When Cu2Ag3 (P4mm) is calculated with DFT (LDA) (remark: doubtful: it includes the strain energy of another functional's geometry), the formation energy from the elements is 0.06 eV per atom.